| compound | symmetry | case | functional | result |
|---|---|---|---|---|
| OsAs2P2 | P21/c | wavelength: 650, thickness: 1000, diameter: 20, bias: 1, gap: HSE06, bands: hse06 | HSE06, with r2SCAN's spin-orbit correction | computed band gap in the photodiode 0.77 eV |
| monoclinic Nb3TaCu2O11 | C2/c | - | r2SCAN+U | density 6.02 g/cm³; energy above competing phases 31 meV/atom |
| cubic Ta4Ba3KO12 | Im-3m | - | DFT-r2SCAN | magnetic moment 0.00 μB per atom |
| cubic Co2FeSc(311) surface | Fm-3m | - | DFT-r2SCAN | work function 3.38 eV |
| trigonal ScGeS3 | P-31m | - | r2SCAN+rVV10 | shear modulus 20 GPa; Young's modulus 50 GPa |
| orthorhombic CdCuTlTe2 | Pnma | - | DFT-r2SCAN | shear modulus 16 GPa; Young's modulus 40 GPa |
| cubic Sn3Pt4Zr3YSb | P-43m | - | DFT-r2SCAN | shear modulus 66 GPa; Young's modulus 171 GPa |
| monoclinic SnAl2O5 | P2/m | - | DFT-HSE06 | computed band gap 3.94 eV |
| orthorhombic ZnSiN2 | Pna21 | - | first-order quasi-harmonic phonons in HSE06 (with r2SCAN's k-mesh correction) | volume at 300 K with vibrations by HSE06 10.39 Å³ per atom; share of the positive part of the expansion at 300 K that modes with a negative Grüneisen parameter cancel, by HSE06 0.00 % |
| hexagonal Ga3Pd2Y | P6/mmm | - | DFT-r2SCAN | magnetic moment 0.00 μB per atom |
| PtSiS | Pca21 | temperature: 300 | DFT-HSE06 | lattice thermal conductivity in its best direction at 300 K by the Boltzmann equation in HSE06 48.02 W/(m K); mean lattice thermal conductivity with one isotope of each element at 300 K by the Boltzmann equation in HSE06 41.85 W/(m K); share of the heat-carrying phonons' scattering that is by four-phonon collisions at 300 K by the Boltzmann equation in HSE06 3.5 %; free path beyond which half of the heat is carried at 300 K by the Boltzmann equation in HSE06 232.3 nm; lattice thermal conductivity along a at 300 K by the Boltzmann equation in HSE06 42.58 W/(m K); lattice thermal conductivity along b at 300 K by the Boltzmann equation in HSE06 31.42 W/(m K) |
| cubic Al11Cu5Li16 | I-43m | - | DFT-r2SCAN | plasmonic quality −ε1/ε2 at 633 nm 2.80; reflectance at 633 nm 79 %; redness a* less yellowness b* 63 |
| GaAl3As4 | P63mc | (10-10) surface | DFT-r2SCAN | ionization energy 5.49 eV |
| DyCdGa | P63mc | - | DFT-r2SCAN | phonon-limited resistivity at 300 K along the best direction in r2SCAN 17.25 μΩ cm; ratio of the highest to the lowest resistivity by direction in r2SCAN 3.35; phonon-limited resistivity at 77 K by Ziman's formula in r2SCAN 4.16 μΩ cm; rise of the phonon-limited resistivity with temperature at 300 K in r2SCAN 0.351 % per K; Drude lifetime of the electrons at 300 K in r2SCAN 43.7 fs; plasma energy in r2SCAN 2.23 eV |
| LiNiCr(PO4)2 | Cm | temperature: 300 | Boltzmann equation in r2SCAN+U | mean width of the phonons, as a share of their frequency, at 300 K by the Boltzmann equation in r2SCAN+U 1.74 %; share of the lattice thermal conductivity that is tunnelling between modes at 300 K by the Boltzmann equation in r2SCAN+U 3.60 % |
| monoclinic TiZr2Lu5N8 | C2/m | - | DFT-r2SCAN | contrast of the reflectance between polarisations at 555 nm 3 points |
| Rb3Sc(BO3)2 | Fd-3m | - | DFT-r2SCAN | shear modulus 27 GPa; Young's modulus 70 GPa |
| KCu3S2 | P-3m1 | (0001) surface | r2SCAN+rVV10 | surface energy 0.35 J/m² |
| tetragonal NiNb2 | P4_2/mnm | - | r2SCAN, quasi-harmonic to first order | mean linear thermal expansion at 300 K by r2SCAN 7.3 10⁻⁶/K; mean linear thermal expansion from 300 to 1000 K by r2SCAN 7.7 10⁻⁶/K; mean Grüneisen parameter at 300 K by r2SCAN 1.62; thermal pressure coefficient at 300 K by r2SCAN 4.22 MPa/K |
| trigonal Sn2CuIrRhZr2Li | P3m1 | - | r2SCAN+rVV10 | shear modulus 48 GPa; Young's modulus 128 GPa |
| monoclinic Cd3YBaLiSb4 | P2_1/m | temperature: 600, bands: hse06, doping: 19 | Boltzmann transport with scattering in proportion to the density of states (r2SCAN's bands fitted to HSE06's, with spin-orbit coupling) | Seebeck coefficient with 10¹⁹ electrons per cm³ at 600 K, with scattering in proportion to the density of states -203 μV/K; Seebeck coefficient with 10¹⁹ holes per cm³ at 600 K, with scattering in proportion to the density of states 156 μV/K |
| monoclinic Sn2Zn4SeS3Cl8 | Pm | - | r2SCAN+rVV10 | computed Kane energy of the transition across the least direct gap 0.00 eV |
| tetragonal WV5Si2 | P-4m2 | spin-orbit: if heavy | Eliashberg theory (on r2SCAN's linear response, with PBEsol's spin-orbit correction) | superconducting temperature by isotropic Eliashberg theory 12.8 K; superconducting temperature by anisotropic Eliashberg theory in r2SCAN, with any correction for spin-orbit coupling 15.0 K; electron-phonon coupling λ 0.86; logarithmic mean energy of the phonons that couple in r2SCAN, with any correction for spin-orbit coupling 25.4 meV; Sommerfeld coefficient γ in r2SCAN, with any correction for spin-orbit coupling 41.98 mJ/(mol K²); London penetration depth without defects in r2SCAN, with any correction for spin-orbit coupling 93 nm |
| tetragonal CuPdDySi2 | I-4m2 | - | DFT-r2SCAN | shear modulus 68 GPa; Young's modulus 176 GPa |